Calculated properties

formula	system	method	net spin on the atom (in its Voronoi cell) [electrons]
monoclinic hafnium oxide	Sn at the Hf position adjacent to Nb at the Hf position (SnHf–NbHf), charge -2, spin 1/2, about C1 symmetry, nucleus: Hf with 7 O at 2.06 to 2.26 Å, 3.42 Å from the atom with the most spin	DD-PBE0 on HSE06 geometries	0.005